formula  case  functional  remark  E(+1/0) − EV, with EV of ZnO [eV]
O vacancy with added 2 H near the interface of amorphous Al2O3 on ZnO(11-20)  depth in a-Al2O3 = 0.5 Å, relative to interface 1  TASK  one site in one model; one charge is only metastable; the glass itself may hold the carrier; the same calculation in HSE06 missed its lab check  0.02